DFT results

disordered RuO2 layer on Ru(0001), with 3.8 OH per nm² (a model of ruthenium's native oxide), reaction HfCl4 → HfCl3* + Cl* at a full inhibitor layer of 3-hexyne (bound by hexyne → C6H10*; 0.6 per nm²), 1.57 nm² cell, gas at 10 Pa / transition-state theory on r²SCAN+rVV10 (remark: not checked against measurements; one patch of a glass that a learned potential made; the product can fall back, so it assumes a further step that takes 1 s; with estimated vibrations) / log10(r_net / s⁻¹) per site at 150 °C, competing reactions neglected: -6.5 / log10(r_net / s⁻¹) per site at 250 °C, competing reactions neglected: -5.3 / log10(r_net / s⁻¹) per site at 350 °C, competing reactions neglected: -4.4
low-cristobalite SiO₂(101) carrying 4.9 single (non-geminal) silanols per nm², tetrakis(ethylmethylamido)hafnium adsorbed, lateral cell area 1.63 nm², under 10 Pa of gas / transition-state theory on rev-vdW-DF2//r²SCAN+rVV10 (remark: not checked against measurements) / log10(θ) at adsorption-desorption equilibrium for the intact molecule, 250 °C, reactions ignored: -6.6
TiN(111), with a full layer of O in the places of the next N, and H on one O in three, carrying the product of O-H* + Ru(tmm)(CO)3 → O-Ru(CO)3(tmm·H)*, H2 adsorbed, 0.93 nm² cell / r²SCAN+rVV10 (remark: the precursor's own reaction is doubtful; the reference surface relaxed to a lower form) / minimum interatomic distance between H of the adsorbed molecule and O of the substrate surface: 2.43 Å / net molecular charge in the adsorbed state (Bader partitioning): 0.00 e
clean a-HfO₂ surface, reaction Mo(CO)6 → MoC6O6* (in which its C bonds to the surface's O), 1.19 nm² supercell / optB88-vdW//r²SCAN+rVV10 (remark: not checked against measurements; one patch of a glass that a learned potential made) / adsorbed-product state energy with respect to the isolated reactants: -1.08 eV
hydroxylated monoclinic ZrO₂(1̄11) facet bearing 4.5 bridging OH groups per square nanometer, (benzene)(1,3-cyclohexadiene)ruthenium adsorbed, 1.33 nm² supercell / transition-state theory on r²SCAN+rVV10 (remark: not checked against measurements) / Arrhenius Ea for molecular desorption at 250 °C: 0.87 eV / log10 of the pre-exponential factor for molecular desorption in s⁻¹ at 250 °C: 18.1 / log10(k_des/s⁻¹) for molecular desorption at 150 °C: 7.7 / log10(k_des/s⁻¹) for molecular desorption at 250 °C: 9.7 / log10(k_des/s⁻¹) for molecular desorption at 350 °C: 11.0 / log10(k_des/s⁻¹) for molecular desorption at 450 °C: 12.0
amorphous MoO3 with 4.1 OH per nm² (a model of molybdenum's native oxide), reaction O-H* + Ru(tmm)(CO)3 → O-Ru(CO)3(tmm·H)* (Ru(tmm)(CO)3 = tricarbonyl(trimethylenemethane)ruthenium) at a full inhibitor layer of butanethiol (bound by BuSH + OH* → C4H9S* + H2O; 4.1 per nm²), less one molecule per cell,, 1.46 nm² cell / optB88-vdW//r²SCAN+rVV10 (remark: not checked against measurements; from a constrained structure, not a true saddle; one patch of a glass that a learned potential made) / apparent barrier (transition state vs. separated reactants): 0.72 eV / Ea from the adsorbed state: 1.78 eV / increase in TS energy caused by the inhibitor, relative to the uninhibited surface, each at its best site: 0.72 eV
β-Si₃N₄(0001) with 6.0 × 10¹⁴ cm⁻² OH and 6.0 × 10¹⁴ cm⁻² NH, reaction Ru(C6H6)(chd) → Ru(C6H6)* + chd (Ru(C6H6)(chd) = (benzene)(1,3-cyclohexadiene)ruthenium), 1.50 nm² supercell / r²SCAN+rVV10 (remark: the slab has a lower form) / length of the new Ru-O bond in the product: 2.15 Å
clean Cu(100) surface, reaction [C4H9S]* + Ru(EtCp)2 → EtCp* + [C4H9S]Ru(EtCp) (Ru(EtCp)2 = bis(ethylcyclopentadienyl)ruthenium) at a full inhibitor layer of butanethiol (bound by BuSH → C4H9S* + ½ H2; 5.9 per nm²), less one molecule per cell,, 1.01 nm² supercell / r²SCAN+rVV10 (remark: not checked against measurements; a higher saddle may lie on the way; an inhibitor lifts off the surface, over an unknown barrier; from a constrained structure, not a true saddle; includes a rearrangement of the surface; the reference layer relaxed to a lower form; the top may be a constrained point on the way into the layer) / apparent barrier (transition state vs. separated reactants): 2.81 eV